First-principles data

[PBEsol on HSE06 geometries] IGZO (InGaZnO4) (P2/m, No. 10), Mg–Zn defect pair (Mg_Zn–Zn_Ga), row-wise ordering of Ga and Zn, pseudo-C1 defect with charge q = 0 and electron spin S = 1/2: net spin on all the Ga atoms = -0.01 electrons, net spin on all the In atoms = 0.00 electrons, net spin on all the Mg atoms = 0.00 electrons, net spin on all the O atoms = 0.91 electrons, net spin on all the Zn atoms = 0.10 electrons
[rev-vdW-DF2//r²SCAN+rVV10] OH-functionalized amorphous SiO2 at 4.1 OH/nm², etch step (*O)2SiCl2 + HF(g) → (*O)SiCl2F + *OH (HF breaking the Si-O back bond; once the site has reacted with 1 HCl), central Si with r(Si–O) = 1.60, 1.61 Å and r(Si–Cl) = 2.02, 2.04 Å before reaction, scissile bond 1.61 Å, A_cell = 1.45 nm² (remark: not checked against measurements; one patch of a glass that a learned potential made; one site of one small amorphous model; the surface is metastable, as it has a lower form): adsorption energy before reaction (negative if bound) = -0.64 eV, reaction energy (from the separated reactants to the product) = -0.69 eV
[HSE06 ΔSCF on r²SCAN+rVV10 geometries] hydroxylated m-HfO2(-111) with terminal and bridging OH coverages of 2.3 and 2.3 nm⁻², C atom (in C9H17HfN2O3; bonded to H, O and 2 C; one of 2 alike) of the adsorbed product of the step O-Hf(C5H5)(NMe2)2* + O3 → O-Hf(NMe2)2(C5H5O3)* (earlier: HfCp(NMe2)3 binds at O-H and loses NMe2 as HNMe2), θ = 0.76 nm⁻² (remark: its lab check passed, but had no case like this; the product may have lower forms): core-level C 1s binding energy (from the vacuum level of the adsorbate-free surface, calibrated to one measured line) = 291.57 eV